Calculated properties

| formula | system | theory | remark | E_TS − E(separated reactants) [eV] | activation energy from the adsorbed state [eV] | reaction energy before product desorption, relative to the separated reactants [eV] | overall reaction energy, separated reactants to separated products [eV] |
|---|---|---|---|---|---|---|---|
| a-SiO2 (4.1 OH/nm²) | reaction O-[C3H9Si]* + HfCl4 → O-HfCl3* + [C3H9Si]Cl at a full inhibitor layer of (dimethylamino)trimethylsilane (bound by SiMe3(NMe2) + H* → SiC3H9* + C2H7N; 2.8 per nm²), less one molecule per cell,, 1.45 nm² of surface per supercell | optB88-vdW//r²SCAN+rVV10 | not checked against measurements; one patch of a glass that a learned potential made; the slab has a lower form | 0.62 | 1.57 | -0.75 | -0.08 |